DFT results

HfZr3CN3 (P3m1), +2.25% shear strain between [1-100] and [0001]
functional: DFT-LDA
density of states within about 0.2 eV of the Fermi energy: 0.269 states/eV per atom